First-principles data

Crystal  System  Functional  Remark  ΔE$_B$(O 1s) with respect to the pristine-film O average [eV]
amorphous In-Ga-Zn-O (In:Ga:Zn = 5:1:3)  O atom (of a hydroxyl; neighbours In at 2.14 Å (which has 5 O), In at 2.20 Å (6 O), In at 2.60 Å (5 O); H at 1.000 Å; 1.0 Å from the defect) at an O vacancy holding two H (charge +2; as one H on metal and a hydroxyl; the missing O was bonded to 3 In and 1 Zn; nearest metals In at 2.1 Å, In at 2.1 Å, In at 2.6 Å, Zn at 2.7 Å and In at 3.6 Å)  LAK ΔSCF on r2SCAN geometries  a learned potential made the glass; includes a lasting rearrangement of the glass; without the cell's charged background, about 0.2 eV higher per unit of positive charge  1.10